{"formula": "ordered Hg0.4Zn0.6S0.8Se0.2", "sg": "I-4m2, no. 119", "xc": "vdW-DF3-opt1", "calculated band gap [eV]": 0.43}
{"formula": "TlIn2WO3F3", "sg": "R3, no. 146", "xc": "DFT-HSE06", "calculated band gap [eV]": 3.18}
{"formula": "V5W4Cr", "sg": "P4/mmm, no. 123", "case": "(1 1 0) slab, thickness t = 8.5 Å", "xc": "vdW-DF-cx", "calculated band gap [eV]": 0.00}
{"formula": "SrCa4Au2", "sg": "P21/m, no. 11", "xc": "AM05", "calculated band gap [eV]": 0.00}
{"formula": "GeSSe", "sg": "P21/c, no. 14", "xc": "r2SCAN+D3(BJ)", "calculated band gap [eV]": 1.71}
{"formula": "CdHgTe2", "sg": "P3m1", "case": "(11-20) surface, 4.6 Å film", "xc": "r2SCAN+rVV10", "calculated band gap [eV]": 2.19}
{"formula": "Sc3MnNi2", "sg": "P4/mmm", "case": "(110) surface, 8.8 Å film", "xc": "DFT-HSE06", "calculated band gap [eV]": 0.00}
{"formula": "ordered WSe0.5Te1.5", "sg": "Cm, no. 8", "case": "two-dimensional crystal, 3-layer", "xc": "DFT-HSE06", "calculated band gap [eV]": 1.06}
{"formula": "α-MnO2", "case": "(1 1 0) slab, thickness t = 6.9 Å", "xc": "DFT-HSE06", "remark": "not the ground state", "calculated band gap [eV]": 1.61, "expt.": "bulk MnO2 (α, I4/m): band gap = 1.3 eV"}
{"formula": "Rh2O3(II)-type Fe2O3", "sg": "Pbcn", "case": "(100) surface, 13.8 Å film", "xc": "DFT-PBEsol", "calculated band gap [eV]": 0.00, "expt.": "bulk Fe2O3 (α, corundum type, R-3c): band gap = 2.1 eV"}
{"formula": "HfO2", "sg": "Pbcn, no. 60", "xc": "DFT-r2SCAN", "calculated band gap [eV]": 5.29, "expt.": "HfO2 (monoclinic, P21/c): band gap = 5.8 eV"}
{"formula": "TiTaPtS6", "sg": "P1, no. 1", "xc": "r2SCAN+D3(BJ)", "calculated band gap [eV]": 0.00}